- C DB backed by three Si atoms near the interface of SiO2 with the polar faces of 4H-SiC, interface model 4, 4H-SiC(000-1) C-face/SiO2, interface no. 2, 0.9 Å on the semiconductor side: hybrid DFT (HSE06) (remark: one site in one model; this method failed its lab check) Fermi level above the 4H-SiC VBM at which charge states 0 and -1 have equal formation energy 1.77 eV